Computed values

Q: What does r²SCAN+rVV10 give for Ba4SiSb4 (#137)?
A: The 5p-projected electron count per Ba site in the occupied bands is 6.0, the occupied Ba 5p band centre relative to the VBM is -13.58 eV, the 3p-projected electron count per Si site in the occupied bands is 2.8, the 5s-projected electron count per Sb site in the occupied bands is 1.7, the occupied Sb 5s band centre relative to the VBM is -8.41 eV and the 5p-projected electron count per Sb site in the occupied bands is 4.5.

Task: estimate the r²SCAN+rVV10 result for La2AgKBr8 (#10).
Answer: 3p-projected electron count per K site in the occupied bands 6.0, occupied K 3p band centre relative to the VBM -12.48 eV, 4d-projected electron count per Ag site in the occupied bands 9.9, occupied Ag 4d band centre relative to the VBM -1.95 eV, 5d-projected electron count per La site in the occupied bands 1.6 and 4f-projected electron count per La site in the occupied bands 0.2

Q: What does DFT (r2SCAN) give for Ga2NiMg8 (#12)?
A: The 3d-projected electron count per Ni site in the occupied bands is 9.2, the occupied Ni 3d band centre relative to E_F is -1.60 eV, the 4s-projected electron count per Ga site in the occupied bands is 1.7, the occupied Ga 4s band centre relative to E_F is -6.41 eV, the 4p-projected electron count per Ga site in the occupied bands is 3.9 and the occupied Ga 4p band centre relative to E_F is -2.44 eV.

Q: What does r²SCAN+U give for W4MgO12 (#111)?
A: The 5d-projected electron count per W site in the occupied bands is 3.1, the occupied W 5d band centre relative to E_F is -6.43 eV, the 2p-projected electron count per O site in the occupied bands is 4.9 and the occupied O 2p band centre relative to E_F is -5.37 eV.

Q: What does DFT (r2SCAN) give for Ni3Ce (#194)?
A: The 5d-projected electron count per Ce site in the occupied bands is 2.8, the occupied Ce 5d band centre relative to E_F is -2.92 eV, the 4f-projected electron count per Ce site in the occupied bands is 1.1, the occupied Ce 4f band centre relative to E_F is -1.22 eV, the 3d-projected electron count per Ni site in the occupied bands is 8.8 and the occupied Ni 3d band centre relative to E_F is -2.07 eV.

Task: estimate the r²SCAN+rVV10 result for TiBaTl2S4 (#31).
Answer: 6s-projected electron count per Tl site in the occupied bands 1.8, occupied Tl 6s band centre relative to the VBM -4.18 eV, 6p-projected electron count per Tl site in the occupied bands 1.1, 5p-projected electron count per Ba site in the occupied bands 6.0, occupied Ba 5p band centre relative to the VBM -12.55 eV and 3d-projected electron count per Ti site in the occupied bands 2.6

Task: estimate the DFT (r2SCAN) result for GaY4SbN (#63).
Answer: 5s-projected electron count per Sb site in the occupied bands 1.5, occupied Sb 5s band centre relative to E_F -10.18 eV, 5p-projected electron count per Sb site in the occupied bands 3.8, occupied Sb 5p band centre relative to E_F -3.37 eV, 2p-projected electron count per N site in the occupied bands 4.1 and occupied N 2p band centre relative to E_F -4.04 eV

Q: What does DFT (r2SCAN) give for VBiCa2O6 (#36)?
A: The 6s-projected electron count per Bi site in the occupied bands is 1.7, the occupied Bi 6s band centre relative to the VBM is -7.88 eV, the 6p-projected electron count per Bi site in the occupied bands is 1.4, the occupied Bi 6p band centre relative to the VBM is -3.16 eV, the 3d-projected electron count per V site in the occupied bands is 3.0 and the occupied V 3d band centre relative to the VBM is -3.79 eV.